First-principles data

crystal & space group & system & method & result \\
\hline
La2Ge2Se & R-3m, no. 166 & under 2 GPa pressure & DFT (PBEsol) & lowest optical phonon frequency at Γ (imaginary shown as negative) 100.3 cm^-1 \\
Ta2CoAl3 & R-3m, no. 166 & +1% [11-20] uniaxial strain, lateral dimensions fixed & hybrid DFT (HSE06) & near-Fermi-level density of states (DOS, window half-width ≈ 0.2 eV) 0.552 states/eV per atom; elastic strain energy 1.362 meV/atom; stress along the uniaxial loading direction (positive for tension) 2.972 GPa \\
Al4Se3Po2 & C2/m & - & AM05 & near-Fermi-level density of states (DOS, window half-width ≈ 0.2 eV) 0.282 states/eV per atom \\
ordered Ta0.5Nb0.5Te & P-62m, no. 189 & - & OFR2 & formation enthalpy -0.03 eV atom⁻¹ \\